DFT results

Q: What does rev-vdW-DF2 give for an ordered monolayer of the phosphonic acid C18H39O3P (R-PO(OH)2 → RPO3H* + ½ H2, R = octadecyl) on bare TiN(100) (4.48 molecules per nm², 2 per cell)?
A: The n(gauche) for the tail bonds is 0 per cell, the average number of molecule–surface bonds is 2 per molecule and the mean d(O_mol–Ti_surf) is 2.06 angstrom.